Computed values

Within MACE-MPA-0 (machine-learned potential), Ge₃Si in C2/m ([001] axis strained by +3%, remaining dimensions unchanged) is found to have an energy relative to the unstrained structure of 8.414 meV/atom and a uniaxial tensile stress (negative in compression) of 3.851 GPa.
CoNi₃ in I4/mmm (uniaxially strained by +1% along [001]) was studied in EAM (force field), where its energy relative to the unstrained structure equals 0.479 meV/atom and its uniaxial tensile stress (negative in compression) equals 1.289 GPa.
LaAlO₃ in I4/mcm ((001) in-plane biaxial strain of +3%) was studied in GGA-PBE, where its energy relative to the unstrained structure equals 18.17 meV/atom and its avg. in-plane stress (+ = tension) equals 8.451 GPa.
HfTiNbN₃ in Imm2 (+3% shear, axes [010] and [100]) was studied in PET-MAD-S 1.6 (machine-learned potential), where its energy relative to the unstrained structure equals 2.255 meV/atom and its shear stress equals 2.217 GPa.
La₂YLuO₆ in Pm ((100) in-plane biaxial strain of -1.6%) was studied in GGA-PBE, where its energy relative to the unstrained structure equals 5.632 meV/atom and its avg. in-plane stress (+ = tension) equals -3.836 GPa.
Within LDA, gamma-GeTe in Pnma (+2.25% shear strain between [001] and [010]) (remark: doubtful) is found to have an energy relative to the unstrained structure of 3.466 meV/atom and a shear stress of 1.770 GPa.
Within Tersoff (force field), C₂Si in P3m1 (under biaxial strain of -3.6% in the (0001) plane, other dimensions fixed) is found to have an energy relative to the unstrained structure of 611.4 meV/atom and an avg. in-plane stress (+ = tension) of -201.6 GPa.
KNaMg2As2 in P4mm (+1.5% biaxial strain in the (100) plane) was studied in PET-OMAD-S (machine-learned potential), where its energy relative to the unstrained structure equals 2.384 meV/atom and its avg. in-plane stress (+ = tension) equals 0.970 GPa.